LDA run on Ti4In2CO [P-3m1], -1.5% biaxial strain in the (0001) plane finished: electronic DOS in a window of about ±0.2 eV centered on the Fermi energy = 0.522 states/eV per atom
GGA-PBEsol run on intermetallic AgAl [R-3m] finished: electronic DOS in a window of about ±0.2 eV centered on the Fermi energy = 0.349 states/eV per atom, mean magnitude of the group velocity on the Fermi surface = 9.087 10⁵ m/s, shear modulus (VRH average) = 26.71 GPa, VRH-averaged elastic modulus E = 73.82 GPa, elastic constant C11 = 132.0 GPa, elastic constant C12 = 97.30 GPa
GGA-PBE run on Pt3NiGe2Si2 [Pm], +2% biaxial strain in the (100) plane finished: electronic DOS in a window of about ±0.2 eV centered on the Fermi energy = 0.331 states/eV per atom, E_strain = 6.888 meV atom⁻¹, half-trace of the in-plane stress tensor (compression negative) = 3.123 GPa
LAK run on intermetallic MgSc7 [P-6m2] finished: electronic DOS in a window of about ±0.2 eV centered on the Fermi energy = 1.740 states/eV per atom
PBE+D4 run on Al2NAs [P3m1], on the lattice of Al2NP finished: electronic DOS in a window of about ±0.2 eV centered on the Fermi energy = 0.287 states/eV per atom
LDA run on VMoSe3Te [P3m1], on the lattice of WMoSe3Te finished: electronic DOS in a window of about ±0.2 eV centered on the Fermi energy = 0.455 states/eV per atom, electron spin polarization in an energy window around E_F = -22.30 %, largest local spin magnetic moment μ_spin = 0.604 μB
GGA-PBE run on intermetallic PtNi3Al4 [P4/mmm], -3% uniaxial strain along [110] finished: electronic DOS in a window of about ±0.2 eV centered on the Fermi energy = 0.422 states/eV per atom
RPBE run on Mg2LiGe [F-43m] (remark: doubtful) finished: electronic DOS in a window of about ±0.2 eV centered on the Fermi energy = 0.392 states/eV per atom, mean magnitude of the group velocity on the Fermi surface = 7.758 10⁵ m/s